Calculated properties

| Crystal | Space group | System | Method | Result |
|---|---|---|---|---|
| Gd3Sn7 | Cmmm | - | r2SCAN meta-GGA | electron occupation of the 5p subshell per tin atom 2.5; E$_F$-referenced center of mass of the occupied Sn 5p partial DOS -2.78 eV |
| AuMg$_2$Sc | Cmcm | - | r2SCAN meta-GGA | C44 30.8 GPa; C55 58.6 GPa; C66 41.8 GPa |
| Zr6CoAu2 | P-62m | - | r2SCAN meta-GGA | V$_{zz}$(Co) 6.74 ×10²¹ V/m²; (V$_{xx}$ − V$_{yy}$)/V$_{zz}$ at the Co site 0.00; Co quadrupolar coupling magnitude 68.5 MHz; highest zero-field quadrupole resonance frequency of the Co nuclei 14.7 MHz |
| GeLa$_8$Zn$_2$ | C2/m | - | r2SCAN meta-GGA | nearest-neighbour La–Zn distance 3.04 angstrom; nearest-neighbour La–Ge distance 3.16 angstrom |
| Ba$_2$NiRhSn$_4$ | Amm2 | - | r2SCAN meta-GGA | electron occupation of the 5p subshell per barium atom 6.0; E$_F$-referenced center of mass of the occupied Ba 5p partial DOS -13.96 eV; electron occupation of the 3d subshell per nickel atom 9.0; E$_F$-referenced center of mass of the occupied Ni 3d partial DOS -1.63 eV; electron occupation of the 4d subshell per rhodium atom 8.6; E$_F$-referenced center of mass of the occupied Rh 4d partial DOS -2.24 eV |
| CsNaPdSb$_2$ | Cmcm | Mössbauer hyperfine parameters of 121Sb | r2SCAN+rVV10 | antimony isomer shift referenced to InSb -0.01 mm/s; nuclear quadrupole coupling constant of antimony -9.60 mm/s; V$_{zz}$(Sb) 21.9 ×10²¹ V/m²; (V$_{xx}$ − V$_{yy}$)/V$_{zz}$ at the Sb site 0.23 |
| KIrZnH6 | P312 | - | r2SCAN meta-GGA | heat of formation -0.28 eV atom⁻¹ |
| Lu2(CN2)3 | R32 | - | r2SCAN meta-GGA | formation energy relative to the convex hull 47 meV atom⁻¹; atomization energy per atom 6.35 eV atom⁻¹; crystal density 4.68 g cm⁻³ |
| TiBr2F | Immm | - | r2SCAN+U+rVV10 | Br quadrupolar coupling magnitude 106 MHz; highest zero-field quadrupole resonance frequency of the Br nuclei 53.7 MHz; V$_{zz}$(F) 8.37 ×10²¹ V/m²; (V$_{xx}$ − V$_{yy}$)/V$_{zz}$ at the F site 0.03 |
| BaLa$_2$Zn$_6$ | P6/mmm | - | r2SCAN meta-GGA | interband contribution to ε$_2$ at 3 eV 7.3; interband contribution to ε$_2$ at 5 eV 7.3 |
| agmantinite (Ag$_2$MnS$_4$Sn) | - | - | r2SCAN meta-GGA | heat of formation -0.53 eV atom⁻¹ |
| MgNaP | P4/nmm | - | HSE06 hybrid DFT | theoretical band-gap energy 2.42 eV |
| Ga$_6$Ni$_3$Y$_2$ | P$\bar{6}$2m | - | r2SCAN meta-GGA | interband contribution to ε$_2$ at 3 eV 13; interband contribution to ε$_2$ at 5 eV 9.8 |
| CsNa$_2$Te$_2$ | P2$_1$/m | - | r2SCAN+rVV10 | heat of formation -1.05 eV atom⁻¹ |
| La4Sb2AsN2 | C2/m | - | r2SCAN+rVV10 | PDOS(E$_F$) of nitrogen 2p orbitals per eV per atom of N 0.21 |
| Mn$_2$(CO$_3$)$_3$ (manganic carbonate) | P$\bar{1}$ | - | HSE06 hybrid DFT | maximum absolute site-projected moment within Mn spheres 3.34 Bohr magnetons |
| Ag$_5$ScZn$_2$ | Amm2 | - | r2SCAN meta-GGA | absorptive part ε$_2$ of the interband dielectric function averaged from 800 to 2500 nm 48 |
| CaGaSn$_2$ | I4/mmm | - | r2SCAN meta-GGA | volume per atom 24.7 Å³/atom |
| AsCeLaO$_2$ | I4mm | - | r2SCAN meta-GGA | VB1–VB2 splitting 0.00 eV |
| AuLa$_3$Mg$_3$Tl$_2$ | P$\bar{6}$2m | - | r2SCAN meta-GGA | interband contribution to ε$_2$ at 0.5 eV 48; interband contribution to ε$_2$ at 0.75 eV 42; interband contribution to ε$_2$ at 1 eV 32; interband contribution to ε$_2$ at 1.25 eV 26; interband contribution to ε$_2$ at 1.5 eV 24; interband contribution to ε$_2$ at 2 eV 21 |
| Au$_3$In | P6$_3$/mmc | - | r2SCAN meta-GGA | theoretical band gap with SOC 0.00 eV |
| CaNiPaS$_4$ | P2$_1$/m | - | r2SCAN meta-GGA | plasma frequency ω$_p$ 2.02 eV; rms Fermi velocity ⟨v_F²⟩^(1/2) 3.78 ×10⁵ m/s; product of resistivity and mean free path 45.9 ×10⁻¹⁶ Ω m²; minimum unscreened plasma frequency 0.23 eV; ħω_p (max) 3.48 eV; ρ$_{0λ}$ along the best axis 15.6 ×10⁻¹⁶ Ω m² |
| BaMn$_2$O$_9$P$_2$ | C2 | - | r2SCAN+U | effective DOS N$_v$ (T = 300 K) 4.3e+20 per cm³; splitting between the top valence band and the next same-spin band 0.28 eV; splitting between the highest spin-up and highest spin-down valence states 0.87 eV |
| BaCl$_4$Zn | Pnna | - | r2SCAN+rVV10 | ratio of bulk modulus to shear modulus 2.64; longitudinal sound velocity v$_L$ 3.45 km s⁻¹; S-wave velocity V$_S$ 1.73 km s⁻¹; average sound velocity 1.94 km s⁻¹; T$_{Debye}$ 191 K; κ$_L$,min 0.42 W/mK |